Computed values

| Formula | Case | Theory | Remark | Arrhenius activation energy of molecular desorption at 250 °C [eV] | log10[k_des,mol (s⁻¹)] at 150 °C | log10[k_des,mol (s⁻¹)] at 250 °C | log10[k_des,mol (s⁻¹)] at 350 °C |
|---|---|---|---|---|---|---|---|
| amorphous SiO2 with 4.1 OH per nm² | tetrakis(ethylmethylamido)hafnium adsorbed on a full inhibitor layer of butylphosphonic acid (bound by BuPO3H2 + OH* → PC4H10O3* + H2O; 3.4 per nm²), less one molecule per cell,, 1.45 nm² cell | transition-state theory on HSE06-D3(BJ)//r2SCAN+rVV10 | not checked against measurements; one patch of a glass that a learned potential made; the slab has a lower form; with estimated vibrations | 1.48 | 7.1 | 10.5 | 12.8 |